According to LDA, Cd1 S1 Se1 Zn1 [P3m1, no. 156] (at 4 GPa) has a min. optical phonon freq. at Γ (imag. as negative) of 22.91 1/cm. According to PET-OMat-S (machine-learned potential), titanium orthosilicate (TiSiO4) [Cmmm, no. 65] has a min. optical phonon freq. at Γ (imag. as negative) of 91.76 1/cm. According to LDA, copper monoiodide (CuI) [P4/nmm, no. 129] (-1% uniaxial strain along [110]) has a min. optical phonon freq. at Γ (imag. as negative) of 37.67 1/cm. According to MACE-MPA-0 (machine-learned potential), Cu1 Hg1 O4 Pb2 [P4/mmm, no. 123] has a min. optical phonon freq. at Γ (imag. as negative) of -100.8 1/cm. At the PBEsol level, Ge1 Si1 Sn2 [P-4m2, no. 115] (-0.5% biaxial strain in the (001) plane) shows a min. optical phonon freq. at Γ (imag. as negative) of 58.34 1/cm. At the PET-OMat-S (machine-learned potential) level, Bi3 Cl3 Sr2 Zr2 [Amm2, no. 38] shows a min. optical phonon freq. at Γ (imag. as negative) of -59.38 1/cm. At the LDA level, InAlN2 [P3m1] (+1.5% biaxial strain in the (0001) plane) shows a min. optical phonon freq. at Γ (imag. as negative) of 149.1 1/cm. At the PBE level, As1 Ba2 Br2 Cs1 [P-6m2, no. 187] (-0.75% biaxial strain in the (0001) plane) shows a min. optical phonon freq. at Γ (imag. as negative) of 28.94 1/cm. At the PBEsol level, Hf1 S1 Si1 [P4/nmm, no. 129] (+2% biaxial strain in the (001) plane, other dimensions held) shows a min. optical phonon freq. at Γ (imag. as negative) of 93.99 1/cm. According to PBE, Cl1 Cu3 S3 Te1 [R3m, no. 160] (+0.8% biaxial strain in the (0001) plane) has a min. optical phonon freq. at Γ (imag. as negative) of 59.95 1/cm. At the SevenNet-l3i5 (machine-learned potential) level, Hg1 In1 O1 [P4/mmm, no. 123] (remark: doubtful: it relaxed to a cell whose proportions differ from the given one's by over 8%) shows a min. optical phonon freq. at Γ (imag. as negative) of -47.54 1/cm. At the PET-OMat-S (machine-learned potential) level, N5 Nb2 Ti2 Zr1 [Imm2, no. 44] shows a min. optical phonon freq. at Γ (imag. as negative) of -93.77 1/cm.